Calculated properties

1. Rb4GeS4 (space group P-43m), -3% biaxial strain in the (001) plane: HSE06@PBE theoretical bandgap 3.52 eV
2. Fe2PtNi9 (space group Cmmm, orthorhombic), [100] axis strained uniaxially by -1.6%: PBEsol d_max from Pt to its first coordination shell 2.559 Å, average transverse strain 0.482 %